We ran HSE06 on r²SCAN geometries on a Zn atom (bonded to 4 O at 1.94 to 2.10 Å) in amorphous multicomponent oxide with In, Ga and Zn cations in a mole ratio of 3:1:2 (defect-free, quenched sample 7) (remark: such values missed their lab check; a learned potential made the glass) and found that its ⁶⁷Zn NMR quadrupolar coupling parameter C_Q is 17.6 MHz.
When H2O adsorbed on β-Si3N4(0001) with 6.0 OH and 6.0 NH per nm² (coverage 0.67 per nm², intact) is calculated with RPA+rSE@PBEsol//r²SCAN+rVV10 (remark: not checked against measurements; the surface is metastable, as it has a lower form), the E_ads (negative for stable adsorption) is -0.56 eV.
We ran HSE06 on r²SCAN+rVV10 geometries on h-BN-like AlN with 25% Cr substitution on the cation sublattice, layers constrained to be planar (stress-free, one quasi-random Al36Cr12N48 cell) (remark: not checked against measurements; an electronic state is unsure) and found that its VBM relative to wurtzite, aligned at the anions is -0.55 eV and its conduction band minimum relative to that of the wurtzite phase, anion-aligned is 0.23 eV.
We ran r²SCAN+rVV10 on rescaled PBEsol geometries on the solute Co on the (110) surface of Mo (Im-3m) (unreconstructed, with the step along [1-11], on the vicinal (5 4 -1) surface with terraces 11.5 Å wide, one Co per 8.1 Å of step, with Co in place of a top-layer Mo atom at the step's foot) (remark: relaxed with another moment than this method's) and found that its atomic magnetic moment of cobalt is 1.9 μB.
When Ge:Al (Fd-3m, [Al] = 2.0×10²⁰ cm⁻³, 0.463% of Ge sites) (periodic array of neutral dopants, at the undoped r2SCAN lattice, no spin-orbit coupling, conduction band edge taken at L) is calculated with r2SCAN meta-GGA (remark: not checked against measurements), the energy difference between the valence band edge and the Fermi level (Ev − EF) is 0.151 eV and the height of the conduction-band minimum (CBM) above the Fermi energy is 0.595 eV.
We ran HSE06 hybrid DFT on interstitial F in amorphous In-Ga-Zn oxide (In:Ga:Zn = 1:1:2) (at a site where it rests at charge -1 as a fluoride ion, with F bonded to Ga at 2.05 Å, In at 2.15 Å, Fermi level at the conduction band minimum, against ½F2) (remark: a learned potential made the glass; not checked against measurements; one site in one model) and found that its energy required to form the defect in charge state -1 is -2.76 eV.
We ran r²SCAN ΔSCF on r²SCAN+rVV10 geometries on a surface O atom (bonded to 3 Ti, and to In of the adsorbate; level with the adsorbate-free surface's top heavy atom) beside intact adsorbed InMe3 on fully oxygen-covered TiN(111), with the O adatoms extending the N sublattice and a third of them carrying H (coverage 1.08 per nm²) (remark: its lab check passed, but had no case like this; an idealized termination) and found that its EB(O 1s) (EF = 0, calibrated to one experimental line) is 530.51 eV.
We ran r²SCAN+rVV10//rev-vdW-DF2 on the reaction Al(CH3)I2* → Al(CH3)I* + I* on Al/Sc-terminated Al3Sc(111) (remark: this method puts whole depositions too far uphill) and found that its energy of reaction with all species adsorbed separately is -0.20 eV.
When the reaction H2* → 2 H* on Mo/N-terminated β-Mo2N(001) is calculated with rev-vdW-DF2, the d(H–H) at the saddle point for the bond being cleaved is 1.35 Å, the imaginary frequency of the transition state (magnitude, rigid slab) is 765 cm⁻¹, the net QTAIM charge on the adsorbate in the transition state is -0.44 e and the ΔZPE‡ (forward) is -0.11 eV.
We ran LAK on r²SCAN geometries on Si₃Ge (P-4m2) containing 1.5×10²¹ N atoms/cm³ in place of 4.17% of the Si atoms (ordered alloy, periodic array of neutral dopants, site beside 4 Si, at the undoped r2SCAN lattice, site symmetry m, no spin-orbit coupling) (remark: not checked against measurements; another form is close in energy, and other methods may prefer it) and found that its ΔE on doping, lowest split VBM level (majority spin) is -0.133 eV, its majority-spin spectral weight of the lowest VBM sublevel is 53 %, its doping-induced valence-band-edge shift ΔEv for the second-lowest split component (majority spin) is 0.175 eV and its spectral weight of the second-lowest-energy component of the split valence band maximum in the majority-spin channel is 29 %.
We ran r²SCAN+rVV10 on the reaction SiH4(g) → SiH3* + H* (dissociative adsorption) at the two atoms of one dimer (bare Si and bare Si) on clean Si₀.₇₅Ge₀.₂₅(001)-(2×1) strained to Si (−1.0%) (2.36 nm² cell) (remark: one random arrangement of the alloy) and found that its transition-state interatomic distance of the Si–Si bond made in the reaction is 2.77 Å, its transition-state interatomic distance of the H–Si bond made in the reaction is 1.60 Å, its transition-state interatomic distance of the Si–H bond broken in the reaction is 1.73 Å and its lower bound on the magnitude of the imaginary frequency at the transition state is 177 cm⁻¹.
When a single N atom inserted into amorphous Ti₃₇Al₂₇C₃₆ (mean over cells) is calculated with r2SCAN meta-GGA (remark: not checked against measurements; the glass itself settled at a site, which makes this unsure; a learned potential made the glass), the zero-point correction to the solution energy at the most stable site (from N2 gas) is 0.01 eV and the zero-point correction to the activation energy of diffusion is -0.02 eV.